First-principles data

formula & space group & theory & remark & hole effective mass m_h* harmonically averaged over directions [m0] \\
\hline
ScCsGeBr3Cl3 & P1, no. 1 & r2SCAN & doubtful & 5.816 \\